First-principles data

monoclinic ordered In$_{0.5}$Ga$_{0.5}$Sb (No. 6) / HSEsol (remark: doubtful: it includes the strain energy of another functional's geometry) / energy relative to the Cm ordering with 58% unlike pairs 5.601 meV atom⁻¹